Relaxed structures from a DFT study of these cases:
- C on Si's site with added H near the interface of SiO2 on Si0.75Ge0.25(001) strained to Si
- C on Si's site near the interface of SiO2 on Si0.75Ge0.25(001) strained to Si

They can include metastable forms and reference structures, such as a clean host or a free molecule. Learned potentials proposed many of the starting structures, and made any amorphous part.

A periodic cell (CGe20H7O69Si112, charge -1), relaxed in r2SCAN:
209
Lattice="10.8886 0 0 0 10.8886 0 0.5327 0.1803 30.2467" pbc="T T T"
O 2.831 8.212 0.146
O 8.341 2.729 0.251
Si 4.42 4.128 0.639
Si 1.672 7.117 0.593
Si 3.952 9.333 0.635
Si 1.298 1.3 0.713
Si 7.265 1.58 0.765
Si 9.454 3.799 0.848
Si 7.474 7.396 0.773
Si 9.164 9.121 0.757
Si 2.829 5.431 1.845
Si 2.842 0.057 1.974
Si 8.344 5.546 1.988
Si 0.119 8.221 1.969
Si 5.599 8.223 1.951
Si 5.701 2.787 2.057
Si 8.309 10.87 2.099
Si 0.063 2.626 2.183
Si 4.233 1.424 3.332
Si 1.521 4.092 3.325
Si 4.221 6.792 3.264
Si 7.016 4.168 3.407
Si 9.729 6.835 3.393
Si 1.489 9.57 3.352
Si 6.873 9.573 3.418
Si 9.629 1.298 3.527
Si 2.899 2.785 4.72
Si 2.892 8.19 4.663
Si 8.324 8.22 4.728
Ge 5.533 0.049 4.799
Si 8.331 2.778 4.791
Ge 0.172 5.439 4.775
Ge 5.554 5.468 4.754
Ge 0.143 10.842 4.848
Si 4.18 9.519 6.144
Ge 1.537 1.42 6.155
Ge 6.953 1.437 6.196
Si 4.215 4.102 6.174
Si 9.682 4.091 6.183
Ge 1.571 6.857 6.158
Ge 6.974 6.86 6.15
Si 9.631 9.516 6.219
Si 8.326 5.453 7.537
Si 0.135 8.175 7.549
Si 5.577 8.217 7.528
Si 2.869 10.897 7.528
Si 8.319 0.048 7.586
Si 0.147 2.762 7.556
Si 5.576 2.788 7.575
Si 2.915 5.472 7.577
Si 4.205 1.401 8.878
Si 1.531 4.091 8.903
Si 6.978 4.114 8.938
Si 9.67 6.81 8.903
Si 4.278 6.854 8.943
Si 1.506 9.546 8.885
Si 6.939 9.553 8.906
Si 9.66 1.454 8.953
Si 8.323 8.198 10.241
Si 2.899 2.758 10.275
Ge 11.038 5.429 10.291
Si 2.887 8.221 10.257
Ge 5.546 10.93 10.275
Ge 11.011 10.902 10.273
Si 8.335 2.836 10.38
Ge 5.653 5.475 10.373
Si 9.681 9.483 11.626
Ge 1.55 1.382 11.677
Ge 6.915 1.423 11.716
Si 4.225 4.088 11.704
Ge 1.517 6.876 11.657
Si 4.177 9.586 11.68
Si 9.688 4.195 11.829
Ge 7.093 6.864 11.814
Si 11.036 2.716 13.043
Si 2.875 5.458 13.041
Si 10.76 7.934 12.998
Si 5.551 8.234 12.995
Si 8.254 10.789 12.96
Si 2.81 10.855 13.134
Si 5.527 2.772 13.156
Si 8.523 5.635 13.384
Si 9.599 1.277 14.239
Si 1.303 9.328 14.206
Si 1.47 4.118 14.393
Si 4.232 6.891 14.361
Si 6.962 9.424 14.412
Si 4.16 1.383 14.52
Si 6.967 4.135 14.461
C 9.091 6.257 15.165
Si 10.874 10.689 15.532
Si 8.341 2.617 15.686
Si 2.729 8.158 15.655
Ge 10.886 5.444 15.792
H 8.484 5.616 15.826
Ge 5.712 5.721 15.83
Si 8.357 7.972 15.756
Ge 5.582 10.849 15.847
Si 2.978 2.96 15.897
O 1.061 0.779 16.3
Si 10.064 3.542 16.982
Si 4.141 4.579 17.046
Si 3.915 9.595 17.046
Si 9.409 9.64 17.022
Si 7.276 1.091 17.101
Si 1.72 6.572 17.068
Si 0.799 1.93 17.407
O 2.3 2.561 17.401
Ge 6.879 7.193 17.488
O 8.307 10.767 17.549
O 2.899 5.541 17.574
H 3.038 10.565 17.758
O 4.956 3.937 18.316
O 6.78 1.962 18.408
H 9.637 3.849 18.365
O 1.071 7.185 18.437
O 9.976 8.943 18.405
Si 5.28 8.557 18.584
O 11.213 1.174 18.762
Si 6.277 3.365 19.049
O 7.494 4.449 19.105
O 9.541 6.385 19.152
Si 10.589 7.636 19.15
Si 7.95 6.008 19.337
O 5.88 9.842 19.447
O 4.687 7.533 19.744
Si 10.905 1.201 20.337
O 5.818 3.074 20.564
O 9.31 1.142 20.691
O 10.983 8.091 20.658
O 0.643 2.564 20.914
O 7.723 6.3 20.944
Si 5.604 10.39 20.945
O 4.609 0.769 21.028
O 0.673 10.737 20.964
O 3.235 2.965 21.229
Si 4.694 2.332 21.442
Si 4.526 7.656 21.351
O 1.556 4.944 21.638
Si 10.897 9.401 21.599
O 7.009 10.876 21.561
O 3.004 7.255 21.729
Si 8.567 0.234 21.82
Si 1.758 3.323 21.79
O 4.908 9.178 21.781
O 9.322 9.691 21.873
O 5.491 6.651 22.166
Si 6.992 6.099 22.375
Si 2.301 6.054 22.55
O 6.976 4.541 22.845
O 5.195 2.527 22.976
O 0.765 9.13 22.996
O 8.72 0.966 23.25
O 1.519 2.805 23.302
O 3.455 5.234 23.339
O 7.668 6.954 23.582
O 1.316 6.663 23.672
Si 6.192 3.495 23.81
H 1.975 3.23 24.035
Si 0.637 8.039 24.174
O 9.986 7.733 24.464
Si 8.091 1.212 24.707
O 7.195 2.559 24.664
O 5.334 4.359 24.881
Si 3.918 5.123 24.872
Si 8.55 7.209 24.915
O 7.196 10.804 25.141
O 4.055 6.584 25.537
O 1.321 8.596 25.512
O 2.749 4.221 25.551
O 9.329 1.457 25.72
O 8.705 5.809 25.734
O 7.932 8.357 25.89
O 5.424 8.854 25.951
H 2.803 10.579 26.038
Si 6.879 9.565 26.147
O 0.76 2.708 26.396
Si 4.536 7.672 26.639
Si 2.121 9.43 26.642
Si 10.152 2.248 26.859
Si 2.039 3.583 26.854
O 9.347 3.618 27.207
Si 8.969 5.2 27.212
O 3.23 8.399 27.267
O 3.125 2.633 27.577
O 5.297 4.171 27.645
O 6.935 10.198 27.645
O 5.398 6.85 27.749
O 1.64 4.801 27.827
O 1.085 9.974 27.763
O 10.193 6.04 27.897
O 5.383 1.464 27.965
O 10.336 1.197 28.085
O 7.608 5.386 28.058
Si 4.58 2.838 28.25
Si 6.024 5.466 28.326
Si 6.169 0.253 28.72
Si 0.582 5.559 28.784
Si 11.028 10.79 28.793
O 9.929 9.771 29.419
O 1.381 6.768 29.502
O 5.119 10.217 29.536
H 7.729 7.337 29.583
O 7.239 0.963 29.694
O 4.44 3.136 29.836
O 10.909 4.492 29.847
O 5.767 5.389 29.929
H 2.363 2.443 29.991
O 0.986 0.383 30.076

A periodic cell (CGe20H7O69Si112, net moment 1 μB), relaxed in r2SCAN:
209
Lattice="10.8886 0 0 0 10.8886 0 0.5327 0.1803 30.2467" pbc="T T T"
O 2.837 8.186 0.15
O 8.349 2.7 0.251
Si 4.435 4.113 0.64
Si 1.68 7.091 0.596
Si 3.954 9.311 0.629
Si 1.304 1.271 0.71
Si 9.167 9.095 0.747
Si 7.27 1.559 0.766
Si 9.467 3.767 0.839
Si 7.483 7.365 0.759
Si 2.841 5.407 1.844
Si 5.608 8.193 1.933
Si 2.846 0.026 1.973
Si 8.353 5.513 1.97
Si 0.121 8.191 1.967
Si 5.709 2.763 2.058
Si 8.314 10.839 2.093
Si 0.074 2.597 2.178
Si 4.244 1.388 3.323
Si 1.536 4.055 3.314
Si 4.236 6.764 3.253
Si 1.497 9.537 3.344
Si 7.034 4.139 3.398
Si 9.736 6.788 3.381
Si 6.88 9.535 3.404
Si 9.642 1.262 3.515
Si 2.903 8.156 4.648
Si 2.908 2.744 4.708
Ge 5.567 5.436 4.737
Si 8.328 8.171 4.706
Si 8.345 2.74 4.776
Ge 0.181 5.388 4.764
Ge 0.151 10.803 4.837
Ge 5.539 10.895 4.788
Ge 1.552 1.372 6.143
Si 4.231 4.061 6.147
Ge 1.583 6.811 6.129
Ge 6.98 6.822 6.141
Si 4.185 9.48 6.136
Ge 6.967 1.394 6.171
Si 9.704 4.028 6.18
Si 9.641 9.457 6.187
Si 5.585 2.742 7.543
Si 2.925 5.427 7.542
Si 8.346 5.408 7.508
Si 0.151 8.128 7.518
Si 5.578 8.176 7.522
Si 2.873 10.851 7.525
Si 8.325 10.868 7.543
Si 0.162 2.685 7.564
Si 9.679 1.319 8.937
Si 4.217 1.362 8.855
Si 1.56 4.042 8.872
Si 7 4.062 8.889
Si 4.269 6.806 8.922
Si 9.688 6.77 8.87
Si 1.51 9.481 8.878
Si 6.94 9.526 8.887
Ge 11.053 5.374 10.24
Si 8.324 8.15 10.195
Si 2.922 2.717 10.256
Si 8.338 2.718 10.284
Ge 5.668 5.429 10.308
Si 2.888 8.175 10.261
Ge 11.021 10.778 10.326
Ge 5.544 10.898 10.267
Ge 1.571 1.326 11.647
Ge 1.558 6.76 11.649
Ge 6.928 1.392 11.695
Si 4.287 4.047 11.658
Si 9.712 4.034 11.675
Ge 7.095 6.821 11.735
Si 9.624 9.361 11.695
Si 4.188 9.541 11.674
Si 11.079 2.669 13.007
Si 2.976 5.404 13.018
Si 5.594 8.215 12.975
Si 8.251 10.786 12.977
Si 5.606 2.807 13.148
Si 8.598 5.51 13.126
Si 10.895 7.866 13.059
Si 2.845 10.855 13.127
C 9.91 6.556 14.112
Si 9.6 1.29 14.227
Si 1.606 4.024 14.325
Si 4.275 6.897 14.343
Si 1.331 9.38 14.305
Si 6.835 9.57 14.415
Si 4.187 1.437 14.538
Si 7.068 4.233 14.464
H 9.283 7.187 14.786
Ge 11.052 5.498 15.464
Si 10.844 10.757 15.598
Si 8.372 2.693 15.655
Si 2.82 8.213 15.652
Ge 5.76 5.757 15.829
Si 3.026 2.976 15.925
Ge 5.577 10.963 15.915
Si 8.026 8.438 16.036
O 1.001 0.931 16.287
Si 10.084 3.76 16.818
Si 1.715 6.636 16.948
Si 4.145 4.65 17.048
Si 7.277 1.272 17.15
Si 3.921 9.674 17.08
Si 9.345 9.894 17.185
Si 0.764 2.095 17.397
O 2.302 2.633 17.417
O 2.878 5.612 17.498
Ge 6.785 7.202 17.578
H 2.96 10.61 17.724
O 8.4 0.237 17.758
H 9.633 4.249 18.134
O 0.961 7.239 18.261
O 6.666 2.14 18.383
O 4.919 4.148 18.396
O 9.939 9.083 18.482
O 11.113 1.355 18.733
Si 5.207 8.595 18.662
Si 6.226 3.515 19.106
Si 10.58 7.731 19.122
O 7.494 4.537 19.163
O 9.511 6.504 19.184
Si 7.944 6.093 19.403
O 5.872 9.863 19.49
O 4.592 7.598 19.816
Si 10.872 1.298 20.328
O 5.777 3.172 20.603
O 11.093 8.159 20.597
O 9.292 1.22 20.725
O 0.622 2.65 20.912
O 0.672 10.82 20.894
O 4.623 0.828 21.027
O 7.703 6.388 20.993
Si 5.605 10.439 20.987
O 3.206 2.996 21.262
Si 4.494 7.721 21.433
Si 4.671 2.384 21.471
Si 10.935 9.465 21.544
O 7.018 10.914 21.584
O 1.552 5.008 21.654
Si 8.582 0.256 21.831
Si 1.733 3.386 21.812
O 2.98 7.33 21.824
O 4.902 9.243 21.838
O 9.347 9.717 21.786
O 5.473 6.704 22.213
Si 6.974 6.151 22.425
Si 2.276 6.102 22.601
O 6.965 4.584 22.859
O 5.184 2.56 22.999
O 0.774 9.19 22.953
O 8.752 0.922 23.287
O 1.464 2.864 23.315
O 3.427 5.265 23.373
O 7.662 6.995 23.624
O 1.267 6.71 23.7
Si 6.196 3.522 23.823
H 1.942 3.251 24.056
Si 0.627 8.123 24.159
O 9.97 7.856 24.462
O 7.211 2.569 24.641
Si 8.085 1.207 24.723
O 5.34 4.384 24.895
Si 3.91 5.125 24.898
Si 8.568 7.259 24.939
O 7.166 10.813 25.152
O 1.342 8.695 25.472
O 2.756 4.189 25.557
O 4.03 6.581 25.574
O 8.772 5.852 25.733
O 9.304 1.45 25.758
O 7.925 8.372 25.932
O 5.41 8.851 25.966
H 2.841 10.634 26.095
Si 6.86 9.572 26.161
O 0.751 2.689 26.401
Si 2.129 9.477 26.646
Si 4.514 7.679 26.663
Si 10.141 2.251 26.877
Si 2.027 3.568 26.857
O 9.351 3.636 27.208
Si 8.972 5.218 27.212
O 3.207 8.416 27.276
O 3.104 2.626 27.604
O 5.266 4.177 27.652
O 6.922 10.201 27.658
O 1.619 4.804 27.803
O 5.367 6.859 27.783
O 1.071 9.997 27.757
O 10.172 6.048 27.948
O 5.375 1.468 27.969
O 7.584 5.396 28.012
O 10.323 1.214 28.118
Si 4.565 2.836 28.258
Si 6.009 5.469 28.324
Si 6.153 0.254 28.724
Si 0.58 5.544 28.79
Si 11.014 10.792 28.798
O 9.923 9.757 29.416
O 1.389 6.742 29.513
O 5.101 10.216 29.537
H 7.743 7.304 29.57
O 7.225 0.951 29.705
O 4.441 3.124 29.848
O 10.935 4.455 29.849
O 5.79 5.37 29.935
H 2.375 2.404 29.985
O 0.971 0.357 30.095

A periodic cell (CGe20H7O69Si112, charge +1), relaxed in r2SCAN:
209
Lattice="10.8886 0 0 0 10.8886 0 0.5327 0.1803 30.2467" pbc="T T T"
O 2.836 8.183 0.149
O 8.351 2.698 0.249
Si 4.436 4.108 0.639
Si 1.679 7.088 0.59
Si 3.952 9.308 0.623
Si 1.304 1.265 0.707
Si 7.482 7.358 0.75
Si 9.165 9.088 0.74
Si 7.271 1.557 0.761
Si 9.47 3.763 0.832
Si 2.84 5.403 1.838
Si 5.608 8.188 1.923
Si 2.847 0.022 1.969
Si 8.353 5.509 1.962
Si 0.12 8.187 1.961
Si 5.711 2.758 2.055
Si 8.316 10.835 2.084
Si 0.076 2.595 2.173
Si 4.236 6.76 3.243
Si 4.246 1.382 3.317
Si 1.537 4.051 3.307
Si 1.497 9.532 3.337
Si 7.036 4.135 3.391
Si 9.736 6.784 3.372
Si 6.88 9.53 3.391
Si 9.643 1.257 3.505
Si 2.904 8.151 4.638
Si 2.909 2.739 4.697
Ge 5.567 5.431 4.726
Si 8.326 8.168 4.693
Si 8.348 2.736 4.766
Ge 0.181 5.383 4.753
Ge 0.151 10.799 4.827
Ge 5.542 10.887 4.778
Ge 1.554 1.367 6.13
Si 4.233 4.055 6.135
Ge 1.584 6.805 6.116
Ge 6.979 6.819 6.127
Si 4.188 9.473 6.125
Ge 6.971 1.388 6.158
Si 9.707 4.024 6.169
Si 9.639 9.454 6.174
Si 5.588 2.735 7.528
Si 2.924 5.418 7.528
Si 8.347 5.406 7.491
Si 0.149 8.122 7.499
Si 5.577 8.166 7.513
Si 2.876 10.845 7.509
Si 8.33 10.866 7.533
Si 0.168 2.68 7.552
Si 4.219 1.356 8.839
Si 9.688 1.317 8.927
Si 1.563 4.035 8.863
Si 7.005 4.058 8.866
Si 4.265 6.791 8.912
Si 9.691 6.762 8.853
Si 1.509 9.473 8.853
Si 6.943 9.519 8.868
Si 2.929 2.709 10.247
Ge 11.053 5.368 10.229
Si 8.328 8.147 10.175
Si 2.869 8.156 10.238
Ge 5.545 10.888 10.246
Si 8.35 2.729 10.265
Ge 5.668 5.407 10.294
Ge 11.041 10.774 10.31
Ge 1.58 1.327 11.645
Si 4.165 9.532 11.63
Ge 6.928 1.403 11.651
Si 4.286 4.032 11.659
Si 9.713 4.042 11.675
Ge 1.543 6.752 11.65
Ge 7.098 6.807 11.702
Si 9.641 9.355 11.666
Si 5.545 8.171 12.909
Si 8.295 10.83 12.912
Si 11.088 2.672 13.004
Si 2.97 5.391 13.011
Si 5.62 2.785 13.145
Si 8.59 5.519 13.126
Si 10.88 7.863 13.063
Si 2.851 10.832 13.118
C 9.877 6.578 14.145
Si 9.606 1.303 14.23
Si 6.845 9.559 14.228
Si 1.625 4.002 14.331
Si 4.262 6.886 14.337
Si 1.327 9.372 14.294
Si 4.238 1.368 14.533
Si 7.071 4.23 14.451
H 9.251 7.197 14.802
Ge 11.054 5.491 15.474
Si 2.816 8.211 15.643
Si 10.838 10.748 15.582
Si 8.39 2.718 15.651
Ge 5.751 5.741 15.809
Si 3.065 2.928 15.941
Ge 5.686 10.879 15.991
Si 7.665 8.763 16.174
O 0.989 0.898 16.309
Si 10.105 3.753 16.842
Si 1.711 6.636 16.945
Si 4.145 4.641 17.053
Si 3.922 9.655 17.081
Si 7.334 1.331 17.186
Si 9.33 9.971 17.213
Si 0.779 2.071 17.417
O 2.325 2.591 17.416
O 2.866 5.595 17.475
Ge 6.734 7.171 17.585
H 3.001 10.654 17.686
O 8.502 0.368 17.833
H 9.635 4.234 18.154
O 0.96 7.244 18.253
O 6.646 2.183 18.377
O 4.907 4.186 18.419
O 9.898 9.045 18.428
Si 5.16 8.579 18.706
O 11.143 1.341 18.758
Si 6.213 3.549 19.125
Si 10.579 7.735 19.117
O 7.48 4.575 19.151
O 9.511 6.506 19.185
Si 7.952 6.112 19.432
O 5.854 9.848 19.496
O 4.557 7.59 19.855
Si 10.888 1.308 20.357
O 5.78 3.192 20.617
O 11.094 8.19 20.573
O 9.305 1.227 20.737
O 0.63 2.669 20.916
O 0.687 10.831 20.924
O 4.636 0.842 21.02
O 7.692 6.411 21.005
Si 5.607 10.445 20.998
O 3.212 3.004 21.267
Si 4.676 2.394 21.486
Si 4.481 7.73 21.479
Si 10.943 9.472 21.56
O 7.03 10.911 21.565
O 1.558 5.019 21.667
Si 8.589 0.26 21.84
Si 1.741 3.398 21.827
O 9.353 9.72 21.787
O 2.97 7.348 21.873
O 4.9 9.256 21.853
O 5.472 6.715 22.237
Si 6.972 6.16 22.451
Si 2.273 6.102 22.636
O 6.968 4.59 22.864
O 5.194 2.562 23.008
O 0.782 9.167 22.957
O 8.747 0.922 23.294
O 1.472 2.864 23.322
O 3.434 5.261 23.386
O 7.67 7.006 23.634
O 1.26 6.697 23.734
Si 6.205 3.525 23.837
H 1.946 3.24 24.072
Si 0.629 8.12 24.181
O 9.97 7.866 24.479
O 7.22 2.572 24.649
Si 8.084 1.203 24.736
O 5.35 4.39 24.904
Si 3.914 5.119 24.915
Si 8.572 7.263 24.958
O 7.162 10.81 25.153
O 1.351 8.707 25.48
O 2.763 4.172 25.56
O 4.024 6.575 25.589
O 8.772 5.849 25.737
O 9.305 1.438 25.767
O 7.925 8.373 25.947
O 5.41 8.844 25.964
H 2.854 10.641 26.109
Si 6.856 9.571 26.166
O 0.75 2.682 26.4
Si 4.515 7.678 26.672
Si 2.139 9.485 26.658
Si 10.142 2.246 26.883
Si 2.024 3.561 26.861
O 9.351 3.631 27.209
Si 8.97 5.211 27.216
O 3.211 8.419 27.287
O 3.096 2.62 27.616
O 5.252 4.181 27.657
O 6.917 10.202 27.659
O 1.615 4.805 27.794
O 5.37 6.861 27.791
O 1.079 10.002 27.767
O 5.375 1.471 27.966
O 7.58 5.385 28.014
O 10.166 6.045 27.954
O 10.325 1.215 28.128
Si 4.56 2.835 28.261
Si 6.005 5.466 28.327
Si 6.149 0.257 28.722
Si 0.579 5.542 28.786
Si 11.013 10.79 28.803
O 9.92 9.75 29.411
O 1.389 6.74 29.509
O 5.095 10.22 29.536
H 7.743 7.296 29.562
O 7.221 0.949 29.705
O 10.943 4.451 29.849
O 4.441 3.117 29.854
O 5.791 5.366 29.94
H 2.373 2.391 29.975
O 0.958 0.348 30.112

A periodic cell (CGe20H7O69Si112, charge +1), relaxed in r2SCAN:
209
Lattice="10.8886 0 0 0 10.8886 0 0.5327 0.1803 30.2467" pbc="T T T"
O 2.832 8.194 0.162
O 8.342 2.711 0.26
Si 4.426 4.114 0.635
Si 1.676 7.098 0.606
Si 3.954 9.316 0.635
Si 1.302 1.27 0.707
Si 7.264 1.564 0.765
Si 9.463 3.773 0.848
Si 7.477 7.37 0.767
Si 9.164 9.099 0.756
Si 2.836 5.412 1.85
Si 5.603 8.199 1.943
Si 2.845 0.037 1.977
Si 8.347 5.522 1.981
Si 0.116 8.199 1.979
Si 5.701 2.769 2.059
Si 8.309 10.847 2.098
Si 0.069 2.596 2.181
Si 4.235 1.402 3.332
Si 1.525 4.063 3.319
Si 4.227 6.773 3.26
Si 7.022 4.148 3.402
Si 9.723 6.804 3.395
Si 6.872 9.546 3.411
Si 1.491 9.551 3.351
Si 9.633 1.272 3.521
Si 2.898 2.759 4.718
Ge 5.557 5.447 4.745
Si 2.896 8.169 4.655
Si 8.315 8.191 4.725
Si 8.337 2.754 4.782
Ge 0.17 5.401 4.769
Ge 0.144 10.819 4.844
Ge 5.532 10.907 4.794
Ge 1.569 6.829 6.135
Si 4.176 9.496 6.144
Ge 1.538 1.393 6.155
Ge 6.958 1.408 6.177
Si 9.69 4.048 6.188
Si 4.219 4.08 6.159
Ge 6.96 6.838 6.156
Si 9.631 9.486 6.202
Si 5.579 2.758 7.547
Si 8.331 5.427 7.519
Si 0.14 8.15 7.524
Si 5.557 8.193 7.543
Si 2.866 10.87 7.53
Si 0.15 2.713 7.576
Si 2.908 5.447 7.553
Si 8.319 10.902 7.563
Si 4.21 1.383 8.858
Si 1.547 4.067 8.892
Si 6.985 4.08 8.899
Si 4.232 6.827 8.948
Si 9.679 6.79 8.874
Si 1.498 9.507 8.883
Si 6.94 9.54 8.893
Si 9.662 1.372 8.965
Si 8.32 8.162 10.207
Si 2.916 2.738 10.263
Si 8.334 2.788 10.334
Ge 5.638 5.433 10.31
Ge 11.036 5.405 10.259
Si 2.841 8.197 10.295
Ge 11.021 10.822 10.32
Ge 5.546 10.919 10.258
Ge 1.557 1.366 11.659
Ge 6.908 1.428 11.693
Si 4.257 4.07 11.682
Ge 1.493 6.786 11.716
Ge 7.065 6.823 11.725
Si 9.624 9.409 11.678
Si 4.18 9.57 11.656
Si 9.697 4.136 11.751
Si 5.57 8.216 12.936
Si 8.253 10.819 12.943
Si 11.071 2.724 13.017
Si 2.944 5.427 13.051
Si 10.826 7.953 13.138
Si 2.859 10.881 13.105
Si 5.588 2.819 13.157
Si 8.546 5.621 13.234
Si 9.621 1.3 14.204
Si 4.282 6.908 14.348
Si 1.399 9.395 14.31
Si 6.931 9.457 14.344
Si 1.546 4.093 14.375
C 9.696 6.823 14.352
Si 4.201 1.41 14.532
Si 7.081 4.195 14.488
Si 8.674 8.152 15.332
Si 10.957 10.823 15.542
Ge 10.983 5.599 15.574
Si 8.4 2.646 15.68
Si 2.838 8.189 15.695
Ge 5.774 5.738 15.806
Ge 5.632 10.877 15.841
Si 3.016 2.969 15.934
O 1.059 1.007 16.271
Si 10.075 3.771 16.847
H 8.124 7.534 16.775
Si 4.207 4.586 17.049
Si 1.782 6.6 17.035
Si 9.511 9.723 16.96
Si 7.32 1.115 17.09
Si 3.995 9.649 17.072
Si 0.78 2.135 17.411
O 2.321 2.67 17.458
O 2.961 5.567 17.532
O 8.325 10.742 17.481
Ge 6.8 7.016 17.66
H 3.085 10.616 17.747
H 9.618 4.165 18.187
O 5.058 3.993 18.314
O 9.944 8.855 18.269
O 6.806 1.947 18.402
O 1.069 7.142 18.392
Si 5.332 8.643 18.649
O 11.055 1.356 18.693
Si 6.314 3.331 19.097
Si 10.6 7.625 19.114
O 7.573 4.365 19.217
O 9.554 6.376 19.177
Si 8.017 5.913 19.473
O 5.935 9.907 19.497
O 4.762 7.561 19.75
Si 10.844 1.305 20.302
O 5.796 3.021 20.573
O 10.993 8.17 20.575
O 9.265 1.247 20.714
O 0.626 10.81 20.839
O 0.635 2.644 20.86
O 7.796 6.258 21.039
Si 5.612 10.43 21.012
O 4.557 0.757 21.065
O 3.216 2.988 21.224
Si 4.569 7.656 21.375
Si 4.652 2.325 21.475
Si 10.88 9.478 21.527
O 1.56 4.996 21.619
O 6.99 10.973 21.622
O 3.04 7.268 21.696
Si 8.561 0.301 21.847
Si 1.74 3.375 21.78
O 4.959 9.173 21.806
O 9.299 9.749 21.78
O 5.525 6.63 22.159
Si 2.306 6.096 22.545
Si 7.009 6.071 22.456
O 6.968 4.51 22.884
O 0.741 9.206 22.92
O 5.158 2.525 22.997
O 8.76 0.965 23.295
O 1.466 2.841 23.274
O 3.439 5.264 23.346
O 1.311 6.752 23.623
O 7.665 6.943 23.644
Si 6.165 3.47 23.848
H 1.908 3.238 24.032
Si 0.631 8.13 24.125
O 9.982 7.813 24.432
Si 8.086 1.193 24.745
O 7.163 2.522 24.684
O 5.305 4.352 24.895
Si 3.889 5.121 24.885
Si 8.587 7.228 24.95
O 7.2 10.77 25.14
O 1.341 8.707 25.436
O 2.715 4.206 25.535
O 4.03 6.576 25.554
O 8.797 5.825 25.742
O 9.3 1.449 25.776
O 7.948 8.346 25.938
O 5.429 8.829 25.957
H 2.829 10.642 26.088
Si 6.878 9.546 26.165
O 0.743 2.692 26.404
Si 2.122 9.477 26.628
Si 4.513 7.67 26.65
Si 10.14 2.248 26.897
Si 2.02 3.574 26.853
O 9.347 3.627 27.241
Si 8.977 5.21 27.233
O 3.203 8.414 27.248
O 3.112 2.635 27.579
O 5.283 4.169 27.651
O 1.059 9.979 27.743
O 6.924 10.195 27.654
O 1.622 4.802 27.814
O 5.353 6.85 27.778
O 5.371 1.46 27.972
O 7.585 5.41 28.019
O 10.175 6.047 27.964
O 10.332 1.208 28.131
Si 4.567 2.834 28.251
Si 6.007 5.468 28.325
Si 6.156 0.249 28.723
Si 0.585 5.545 28.802
Si 11.022 10.779 28.799
O 9.927 9.753 29.426
O 1.392 6.746 29.523
O 5.108 10.21 29.543
H 7.733 7.31 29.579
O 7.227 0.951 29.703
O 4.43 3.127 29.842
O 10.94 4.461 29.866
O 5.782 5.372 29.936
H 2.364 2.411 29.983
O 0.993 0.339 30.09
